MACE-MPA-0+D3(BJ) (machine-learned potential) predicts that ZnGeN2 in R3m (+1% uniaxial strain along [0001]) has an E_strained − E_unstrained of 1.025 meV per atom and a stress along the uniaxial loading direction (positive for tension) of 2.783 GPa.
GFN1-xTB (tight binding) predicts that Ti₄CN₃ in No. 65 (+2% biaxial strain in the (001) plane) has an E_strained − E_unstrained of 10.33 meV per atom and a ⟨σ∥⟩ (tension positive) of 8.061 GPa.